Simulation summary

HISS run on O vacancy near the interface of SiO2 on Si3N4 (model 2), within a-SiO2, 0.6 Å beyond interface 1, first shell of 2 Si (remark: one site in one model; one charge is only metastable; the same calculation in HSE06 missed its lab check) finished: trap energy ET − EV for the -1/-2 transition, with respect to the a-Si3N4 valence band = 5.39 eV
DFT-r2SCAN run on interstitial H near the interface of amorphous Al2O3 on amorphous Si3N4, 4.6 Å into the amorphous Al2O3 from interface 1, bonded to 1 O at charge +1, bonded to 1 Al at charge -1 (remark: one site in one model; its depth differs with its charge; the same calculation in HSE06 missed its lab check) finished: trap energy ET − EV for the +1/-1 transition, with respect to the a-Si3N4 valence band = 0.52 eV